a-InGaZnO4 (cooling rate 270 K/ps), O atom (bonded to 1 In and 2 Zn; 2.87 Å from the defect) at an O vacancy (charge +2; the missing O was bonded to 1 In, 1 Ga and 1 Zn; nearest metals Zn at 2.1 Å, In at 2.5 Å, Ga at 3.0 Å, Ga at 3.1 Å and Ga at 3.5 Å)
functional: LAK on r2SCAN geometries
remark: such values missed their lab check; a learned potential made the glass
quadrupole coupling C_Q of ¹⁷O: -2.56 MHz